According to HSE06, wurtzite AlN with Zn on 16.7% of the cation sites and Ta on 8.33% of the cation sites (stress-free, one quasi-random Al36Zn8Ta4N48 cell) has a static dielectric constant in the c-plane, strain-clamped of 8.86 and an ε_33^S (static) of 10.67.
According to PBEsol, wurtzite Al0.67Sc0.33N with B on 8.33% of the cation sites ((0001) film at 0% biaxial strain, one quasi-random Al28Sc16B4N48 cell) (remark: not checked against measurements) has a static dielectric constant in the c-plane, strain-clamped of 10.72 and an ε_33^S (static) of 18.37.
According to PBEsol, wurtzite AlN with Y on 25% of the cation sites (stress-free, one quasi-random Al36Y12N48 cell) has a static dielectric constant in the c-plane, strain-clamped of 10.37 and an ε_33^S (static) of 13.34.
According to r2SCAN, wurtzite GaN with Zr on 6.25% of the cation sites and compensating vacancies on 2.08% of the cation sites (stress-free, one quasi-random Ga44Zr3N48 cell) (remark: not checked against measurements) has a static dielectric constant in the c-plane, strain-clamped of 10.23 and an ε_33^S (static) of 11.65.
According to PBEsol, wurtzite-type AlN with indium substituted on 8.33% and lutetium on 8.33% of the cation sites (cell and ions relaxed to zero stress, single Al40In4Lu4N48 SQS cell) has a static dielectric constant in the c-plane, strain-clamped of 9.04 and an ε_33^S (static) of 10.85.
At the r2SCAN level, wurtzite-type Al0.67Sc0.33N with zinc substituted on 4.17% and titanium on 4.17% of the cation sites (cell and ions relaxed to zero stress, single Al28Sc16Ti2Zn2N48 SQS cell) shows a static dielectric constant in the c-plane, strain-clamped of 9.92 and an ε_33^S (static) of 14.02.
According to r2SCAN, B4 Al0.75Sc0.25N with 4.17% As occupancy of the anion site (cell and ions relaxed to zero stress, single Al36Sc12N46As2 SQS cell) has a static dielectric constant in the c-plane, strain-clamped of 9.79 and an ε_33^S (static) of 12.69.
At the LDA level, wurtzite-type AlN with strontium substituted on 8.33% and titanium on 8.33% of the cation sites (cell and ions relaxed to zero stress, single Al40Sr4Ti4N48 SQS cell) shows a static dielectric constant in the c-plane, strain-clamped of 9.84 and an ε_33^S (static) of 12.59.
At the LDA level, wurtzite GaN containing 33.3 at.% indium relative to total cations ((0001) film, +1% biaxial strain, one Ga32In16N48 SQS) (remark: not checked against measurements) shows a static dielectric constant in the c-plane, strain-clamped of 11.33 and an ε_33^S (static) of 12.36.
According to HSE06, wurtzite Al0.67Sc0.33N containing 12.5 at.% gadolinium relative to total cations (cell and ions relaxed to zero stress, single Al26Sc16Gd6N48 SQS cell) has a static dielectric constant in the c-plane, strain-clamped of 10.33 and an ε_33^S (static) of 14.69.
At the r2SCAN level, wurtzite Al0.75Sc0.25N with In on 16.7% of the cation sites (stress-free, one quasi-random Al28Sc12In8N48 cell) shows a static dielectric constant in the c-plane, strain-clamped of 9.64 and an ε_33^S (static) of 12.19.
According to r²SCAN+rVV10, wurtzite-type AlN with zinc substituted on 16.7% and titanium on 16.7% of the cation sites ((0001) film, -2% biaxial strain, one Al32Zn8Ti8N48 SQS) (remark: not checked against measurements) has a static dielectric constant in the c-plane, strain-clamped of 9.63 and an ε_33^S (static) of 11.46.